Calculated properties

CuNiCr4Se8 in F-43m, no. 216 by r²SCAN+SOC -> spin contribution to the magnetization 0.40 T